Calculated properties

Calculations on a mercury dopant on a silicon site (HgSi) in 4H-SiC (4H polytype, charge +1, spin 3/2, on the hexagonal site of Si, about C3v symmetry, nucleus: Si with 4 C at 1.88 to 1.89 Å, 3.36 Å from the atom with the most spin, mean of 3 alike) with HSE06 (remark: the isotropic part lacks core polarization) yield a weakest principal silicon-29 hyperfine coupling of 1.02 MHz, an intermediate-magnitude principal value of the ²⁹Si hyperfine tensor of 1.35 MHz and a ²⁹Si HF tensor principal value Aii (largest in magnitude) of 1.42 MHz. Calculations on the complex formed by interstitial oxygen and interstitial fluorine (O_i–F_i) in zincblende SiGe in F-43m (an ordered alloy, charge 0, spin 1/2, about Cs symmetry, nucleus: Si with 4 Ge at 2.38 to 2.40 Å, 2.38 Å from the atom with the most spin) with HSE06 (remark: this charge is never the stable one; sensitive to the k-mesh; the isotropic part lacks core polarization) yield a weakest principal silicon-29 hyperfine coupling of -15.8 MHz, an intermediate-magnitude principal value of the ²⁹Si hyperfine tensor of -18.2 MHz and a ²⁹Si HF tensor principal value Aii (largest in magnitude) of -34.0 MHz. Calculations on a rhodium dopant on a silicon site (RhSi) in β-Si3N4 (charge 0, spin 1/2, about Cs symmetry, nucleus: Si with 4 N at 1.71 to 1.75 Å, 2.96 Å from the atom with the most spin, mean of 2 alike) with HSE06 (remark: the isotropic part lacks core polarization) yield a weakest principal silicon-29 hyperfine coupling of -6.49 MHz, an intermediate-magnitude principal value of the ²⁹Si hyperfine tensor of -6.71 MHz and a ²⁹Si HF tensor principal value Aii (largest in magnitude) of -9.31 MHz. With HSE06, we obtain for the complex formed by interstitial chromium and substitutional zinc (Cr_i–Zn_Si) in diamond cubic Si (charge +1, spin 3/2, about C3v symmetry, nucleus: Si with 4 Si at 2.35 to 2.37 Å, 6.03 Å from the atom with the most spin, mean of 6 alike) (remark: may be spin-contaminated; the isotropic part lacks core polarization) a weakest principal silicon-29 hyperfine coupling of 1.62 MHz, an intermediate-magnitude principal value of the ²⁹Si hyperfine tensor of 1.81 MHz and a ²⁹Si HF tensor principal value Aii (largest in magnitude) of 4.40 MHz. With HSE06, we obtain for a technetium dopant on a silicon site (TcSi) in low quartz (SiO2) (charge -1, spin 2, about C2 symmetry, nucleus: Si with 4 O at 1.57 to 1.63 Å, 3.29 Å from the atom with the most spin, mean of 2 alike) (remark: the isotropic part lacks core polarization) a weakest principal silicon-29 hyperfine coupling of -7.73 MHz, an intermediate-magnitude principal value of the ²⁹Si hyperfine tensor of -8.37 MHz and a ²⁹Si HF tensor principal value Aii (largest in magnitude) of -10.3 MHz. With HSE06, we obtain for a zirconium monovacancy (VZr) in zircon (ZrSiO4) (charge -1, spin 1/2, about C1 symmetry, nucleus: Si with 4 O at 1.63 Å, 3.47 Å from the atom with the most spin) (remark: this charge is never the stable one; the state is in doubt; the isotropic part lacks core polarization) a weakest principal silicon-29 hyperfine coupling of 0.30 MHz, an intermediate-magnitude principal value of the ²⁹Si hyperfine tensor of 1.39 MHz and a ²⁹Si HF tensor principal value Aii (largest in magnitude) of 1.45 MHz. Calculations on the complex formed by a silicon dopant on a gallium site and a magnesium dopant on a gallium site (SiGa–MgGa) in beta-Ga2O3 in C2/m (charge +1, spin 1/2, on the Ga site with 4 O at a mean 1.84 Å and the Ga site with 6 O at a mean 2.00 Å, about C1 symmetry, nucleus: Si with 4 O at 1.64 to 1.66 Å, part of the defect, 4.48 Å from the atom with the most spin) with HSE06 (remark: the isotropic part lacks core polarization) yield a weakest principal silicon-29 hyperfine coupling of 0.25 MHz, an intermediate-magnitude principal value of the ²⁹Si hyperfine tensor of 0.28 MHz and a ²⁹Si HF tensor principal value Aii (largest in magnitude) of -0.39 MHz. With HSE06, we obtain for P on Si's site next to a vacancy of O in HfSiO4 in I41/amd (charge 0, spin 1/2, about Cs symmetry, nucleus: Si with 4 O at 1.62 to 1.63 Å, 3.59 Å from the atom with the most spin) (remark: this charge is never the stable one; the isotropic part lacks core polarization) a weakest principal silicon-29 hyperfine coupling of -38.1 MHz, an intermediate-magnitude principal value of the ²⁹Si hyperfine tensor of -38.3 MHz and a ²⁹Si HF tensor principal value Aii (largest in magnitude) of -41.5 MHz.